| Crystal | System | Method | Remark | Result |
|---|---|---|---|---|
| Ru at the Rh(111)/3C-SiC(111) coincidence interface with Si-terminated SiC | one solute atom per 0.75 nm², matched at 4:3 surface cells, rotated by 30°, SiC strained by 0.7% and 0.7% | PBEsol | the same calculation in r2SCAN missed its lab check; an idealized interface, with no sites tried inside the SiC; the conductor would break within itself first; includes a transfer of charge that parted faces wouldn't have | free-surface minus interface segregation energy per solute atom (Rice-Wang, negative = embrittling), with the solute on the SiC fracture surface 0.16 eV |
| Ar segregated at the Σ7 (21-30)[0001] symmetric tilt grain boundary in hcp Ru | one solute atom per 0.61 nm² | PBEsol | only its sign in r2SCAN was checked against measurements; the host has moments that may be an artifact | ΔW_sep per solute atom (Rice-Wang), solute at the most stable site of either fracture surface, negative for embrittlement -5.95 eV |
| C11b-MoSi2 (114)[1-10] STGB with interstitial O | one solute atom per 0.81 nm² | r2SCAN | not checked against measurements; the host has moments that may be an artifact; the fracture surfaces are metastable | solute-induced change in the work of separation per solute atom in the Rice-Wang model, solute staying where cleavage leaves it (negative = embrittling) -1.73 eV; areal change in separation energy caused by the solute, with no solute rearrangement to other sites on the fracture surface -0.34 J/m2; interstitial-solute surface segregation energy, bulk MoSi2 reference, as-cleaved solute position (negative for favorable segregation) -4.51 eV |
| solute In at the Mo(110)/bcc-Ta(110) CSL heterointerface | one solute atom per 0.63 nm², matched at 9:8 surface cells, rotated by 19.5°, Ta strained by 1.1% and 1.1% | RPBE | the same calculation in r2SCAN missed its lab check; an idealized interface, with no sites tried inside the Ta; an atom of the conductor has entered the other material | change in ideal work of separation per segregant atom, Rice-Wang thermodynamic model, segregant on the Ta fracture surface (negative if embrittling) -1.62 eV |
| Ti at the coincidence interface of Rh(111) with Ti(0001) | one solute atom per 1.00 nm², matched at 16:13 surface cells, rotated by 13.9°, Ti strained by 1.6% and 1.6% | RPBE | the same calculation in r2SCAN missed its lab check; an idealized interface, with no sites tried inside the Ti; the conductor would break within itself first | change in ideal work of separation per segregant atom, Rice-Wang thermodynamic model, segregant on the Rh fracture surface (negative if embrittling) -0.42 eV |
| interstitial B at the coincidence interface of Al-terminated θ-CuAl2(001) with Ti(0001) | one solute atom per 1.08 nm², matched at 3:15 surface cells, rotated by 15°, Ti strained by 0.1% and -3.6% | RPBE | the same calculation in r2SCAN missed its lab check; an idealized interface, with no sites tried inside the Ti; the partner has distorted; may depend strongly on the coverage; the interface was relaxed in a higher electronic state; a lower, rearranged form isn't counted; the conductor would break within itself first; the fracture surfaces are metastable | change in ideal work of separation per segregant atom, Rice-Wang thermodynamic model, segregant on the Ti fracture surface (negative if embrittling) 0.38 eV |
| Ar at the Σ13 (510) symmetric tilt grain boundary about [001] in bcc Mo | one solute atom per 0.76 nm² | RPBE | only its sign in r2SCAN was checked against measurements | ΔW_sep per solute atom (Rice-Wang), solute at the most stable site of either fracture surface, negative for embrittlement -6.27 eV |
| Bi at the Σ9 (111)/(-1-15) asymmetric [1-10] tilt boundary of an fcc Cu bicrystal | one solute atom per 1.00 nm² | PBEsol | only its sign in r2SCAN was checked against measurements | ΔW_sep per solute atom (Rice-Wang), solute at the most stable site of either fracture surface, negative for embrittlement -1.92 eV |
| Al at the coincidence interface of Cu(111) with two sheets of 2H-MoS2 | one solute atom per 1.04 nm², matched at 19:12 surface cells, rotated by 6.6°, MoS2 strained by -0.2% and -0.2% | r²SCAN+rVV10 | the same calculation in r2SCAN missed its lab check; an idealized interface, with no sites tried inside the MoS2; includes a transfer of charge that parted faces wouldn't have | free-surface minus interface segregation energy per solute atom (Rice-Wang, negative = embrittling), with the solute on the MoS2 fracture surface 2.77 eV; segregation-induced change in W_sep per unit area (solute staying on the MoS2 fracture surface) 0.43 J/m2 |
| F impurity at the Σ5 (310)[001] symmetric tilt grain boundary in face-centered cubic Au | one solute atom per 0.54 nm² | r2SCAN | only its sign was checked against measurements | solute-induced change in the work of separation per solute atom in the Rice-Wang model, solute staying where cleavage leaves it (negative = embrittling) -0.23 eV; areal change in separation energy caused by the solute, with no solute rearrangement to other sites on the fracture surface -0.07 J/m2 |
| Co substituting for Rh at the Σ3 (112)[1-10] symmetric tilt grain boundary in RhAl with the CsCl structure | one solute atom per 0.87 nm² | PBEsol | not checked against measurements | ΔW_sep per solute atom (Rice-Wang), solute at the most stable site of either fracture surface, negative for embrittlement 0.01 eV |
| Cl at the coincidence interface of Cu(111) with Mo(110) | one solute atom per 1.11 nm², matched at 10:8 surface cells, rotated by 5.3°, Mo strained by 0.3% and -1.7% | PBEsol | the same calculation in r2SCAN missed its lab check; an idealized interface, with no sites tried inside the Mo; the conductor would break within itself first | change in ideal work of separation per segregant atom, Rice-Wang thermodynamic model, segregant on the Cu fracture surface (negative if embrittling) -3.07 eV |
| boron at the coincidence-lattice interface between Ru(0001) and the N-terminated (000-1) face of wurtzite-structure AlN | one solute atom per 0.76 nm², matched at 4:3 surface cells, rotated by 30°, AlN strained by 0.5% and 0.5% | PBEsol | the same calculation in r2SCAN missed its lab check; an idealized interface, with no sites tried inside the AlN | change in ideal work of separation per segregant atom, Rice-Wang thermodynamic model, segregant on the Ru fracture surface (negative if embrittling) -0.42 eV |
| Ru on the Cu site at the (112)[1-10] symmetric tilt grain boundary in θ-CuAl2 | one solute atom per 0.83 nm² | RPBE | not checked against measurements; the fracture surfaces are metastable | ΔW_sep per solute atom (Rice-Wang), solute at the most stable site of either fracture surface, negative for embrittlement 0.68 eV |
| W-for-Sc substitution at the CSL interface of Al3Sc(111) and WC-type TaN(0001) (N-terminated) | one solute atom per 0.87 nm², matched at 1:4 surface cells, rotated by 0°, TaN strained by -1.6% and -1.6% | r2SCAN | this method missed its lab check; an idealized interface, with no sites tried inside the TaN; the conductor would break within itself first; the fracture surfaces are metastable | free-surface minus interface segregation energy per solute atom (Rice-Wang, negative = embrittling), with the solute on the Al3Sc fracture surface -0.76 eV; segregation-induced change in W_sep per unit area (solute staying on the Al3Sc fracture surface) -0.14 J/m2 |
| Co_Al substitutional defect at the Σ7 (321)[-111] symmetric tilt GB in RuAl (CsCl type) | one solute atom per 1.00 nm² | RPBE | not checked against measurements | ΔW_sep per solute atom (Rice-Wang), solute at the most stable site of either fracture surface, negative for embrittlement 0.34 eV |
| Nb at the Cu(111)/TiN(111) coincidence interface with N-terminated TiN | one solute atom per 0.66 nm², matched at 4:3 surface cells, rotated by 30°, TiN strained by -2.4% and -2.4% | RPBE | the same calculation in r2SCAN missed its lab check; an idealized interface, with no sites tried inside the TiN; may depend strongly on the coverage; the two sides sheared, so it depends on the coverage | free-surface minus interface segregation energy per solute atom (Rice-Wang, negative = embrittling), with the solute on the TiN fracture surface -0.56 eV |
| tungsten at the coincidence-lattice interface between Rh(111) and the N-terminated (000-1) face of wurtzite-structure AlN | one solute atom per 0.75 nm², matched at 4:3 surface cells, rotated by 30°, AlN strained by -0.1% and -0.1% | RPBE | the same calculation in r2SCAN missed its lab check; an idealized interface, with no sites tried inside the AlN; includes a transfer of charge that parted faces wouldn't have | free-surface minus interface segregation energy per solute atom (Rice-Wang, negative = embrittling), with the solute on the AlN fracture surface -0.74 eV |
| P at the Σ5 (310)[001] symmetric tilt grain boundary in bcc W | one solute atom per 0.79 nm² | RPBE | only its sign in r2SCAN was checked against measurements | ΔW_sep per solute atom (Rice-Wang), solute at the most stable site of either fracture surface, negative for embrittlement -1.71 eV |